Calculated properties

1. CoNNbO [P4/nmm]: PBEsol formation energy -0.86 eV per atom
2. Co4MoSc3 [P4/mmm]: BEEF-vdW (remark: doubtful: it includes the strain energy of another functional's geometry) formation energy -0.22 eV per atom